First-principles data

formula	space group	system	theory	remark	result	measured
Ti2Al3	R-3m	-	EAM (force field)	-	bulk modulus B$_0$ 57 GPa	-
InGaN$_2$	P3m1	+1.5% uniaxial deformation along [1$\bar{1}$00]	PW91	-	conduction-band effective mass 0.06 m_e	-
SnMoSe4	-	sheet, on the lattice of SnMoS4	DFT (PBE)	-	average nearest-neighbour interatomic distance 2.573 Å; height difference Δz between the highest and lowest atoms 3.420 Å; avg. NN distance at the Se site (3 neighbors) 2.646 Å	-
Fe$_2$IrPt$_3$Ni$_2$	Pmmm	-	DFT (PBEsol)	-	net magnetic moment μ 1.2 μB/atom	-
SnO	Cmce	-	HSE06 hybrid DFT	-	calculated lowest direct bandgap 2.413 eV	SnO (P4/nmm): smallest direct gap = 2.27 eV
Zn$_3$Sb$_2$ (trizinc diantimonide)	Pn$\bar{3}$m	-	PBE+D3(BJ)	doubtful	density of states within about 0.2 eV of the Fermi energy 0.217 states/eV per atom	-
MoReS$_4$	P$\bar{6}$m2	under an applied pressure of 6 GPa	rev-vdW-DF2	-	density of states within about 0.2 eV of the Fermi energy 0.452 states/eV per atom	-
Sn$_3$Ge	C2/m	-	DFT-LDA	-	density of states within about 0.2 eV of the Fermi energy 0.426 states/eV per atom	-
SrZnMnF$_7$	C2	-	PBE+U	-	largest local magnetic moment (spin contribution) 3.830 Bohr magnetons	-
Ag2CuSn	Pmn21	-	DFT (PBEsol)	-	formation energy 0.0 eV per atom	-
Al5P3As2	R3m	+3% biaxial strain in the (0001) plane	PET-MAD-S 1.6 (machine-learned potential)	-	volume per atom 22 Å³ per atom	-
Na2V3Cl8	R-3m	-	SevenNet-0 (machine-learned potential)	not the ground state	bulk modulus B$_0$ 22 GPa	-